[r2SCAN on HSE06 geometries] 3C-SiC [F-43m], Cr on Si's site, 3C polytype, charge 0, spin 1, about Td symmetry, nucleus: Cr with 4 C at 1.95 Å, part of the defect and with the most spin (remark: not checked against measurements): eQV_zz/h at the ⁵³Cr nucleus = 0.00 MHz